Simulation summary

With r²SCAN+rVV10, we obtain for baddeleyite-type TiO2 with 4 Zr for Ti in 8 formula units (single quasi-random supercell, zero stress) (remark: not checked against measurements; functionals give different forms of the baddeleyite-type cell; these methods wrongly put other TiO2 phases below rutile; the baddeleyite-type cell's phonons weren't tested) a ΔE vs. rutile of -117.4 meV per formula unit.
Calculations on the etch reaction ZnF2(s) + 2 C2H6(g) → Zn(C2H5)2(g) + 2 HF(g) of ZnF2 (bulk) (P42/mnm) with ωB97M-V//r²SCAN+rVV10 (remark: only r2SCAN+rVV10 has a lab check's verdict) yield an energy change of the overall reaction per etched atom of 4.69 eV.
With transition-state theory on rev-vdW-DF2//r²SCAN+rVV10, we obtain for the etch step *ReF3 + *F → ReF4(g) (the Re is an adatom, and takes F from the terrace) on Re(0001) with 8.6 F per nm² on its terrace (1.05 nm² cell) (remark: not checked against measurements; its electronic state is in doubt; the products lie above the transition state) a log10 of the rate constant for crossing the barrier (in s⁻¹) at 25 °C of 5.6, a log10 of the rate constant for crossing the barrier (in s⁻¹) at 250 °C of 8.7 and a log10 of the rate constant for crossing the barrier (in s⁻¹) at 600 °C of 10.4.
Calculations on the reaction SiI2N(C(CH3)(NCH3))(CH3)* → SiIN(C(CH3)(NCH3))(CH3)* + I* on Sc/Si-terminated ScSi(010) (axes c < a < b) with rev-vdW-DF2 (remark: not checked against measurements; the program warned about an electronic state) yield a reaction energy relative to isolated adsorbed species, without coadsorbate interactions of -1.87 eV.
Calculations on SiCl2* → SiCl* + Cl* on W(110) with harmonic transition-state theory on rev-vdW-DF2 (remark: this method missed its lab check on barriers; further bonds break past the saddle) yield a lg(k_fwd/s⁻¹) at 200 °C of 12.4, a lg(k_fwd/s⁻¹) at 300 °C of 12.5, a lg(k_fwd/s⁻¹) at 400 °C of 12.6, a log10(k_rev/s⁻¹) at 300 °C, per site at unit coverages of 1.4 and a log10 of the reaction probability per incident gas molecule at 300 °C of 0.0.
With r²SCAN+rVV10, we obtain for the reaction SiH3CH3(g) → SiH2CH3* + H* (dissociative adsorption) at the two atoms of one dimer (bare Ge and bare Ge) on otherwise hydrogen-terminated Ge(001) 2x1 surface (2.56 nm² surface cell) an interatomic distance of the newly created Si-Ge bond in the reaction product of 2.38 Å and an interatomic distance of the newly created H-Ge bond in the reaction product of 1.54 Å.
Calculations on the TaCl2 + OH dissociation channel of the isolated TaCl2(OH) molecule with r²SCAN-D4//ωB97X-D3(BJ) (remark: not checked against measurements; a ground state's spin is unsure) yield a bond dissociation energy D_0 of 5.38 eV.
With BEEF-vdW on rescaled rev-vdW-DF2 geometries, we obtain for Mg in place of one Si atom 3.0 Å below the Co/Si-terminated CoSi(100) surface (remark: the same calculation in rev-vdW-DF2 missed its lab check on pure metals) a segregation energy E_seg with respect to the same type of site at a depth of 4.4 Å (negative if this site is favoured) of 0.00 eV.